Calculated properties

Li2Pd5Te [I4/mmm]
functional: r2SCAN+DMFT at 600 K with a fixed double counting, paramagnetic
DMFT bandgap Eg in the PM phase: 0.0 eV

Ni2Pd3Cu2Ag [P-4m2], double counting: fixed, bands: r2scan, kelvin: 600
functional: r2SCAN+DMFT at 600 K with a fixed double counting, paramagnetic
DMFT bandgap Eg in the PM phase: 0.0 eV
maximum single-axis long-lived local moment of the paramagnetic phase from DMFT: 0.57 μ_B
max. local √⟨m_z²⟩ (DMFT): 1.02 μ_B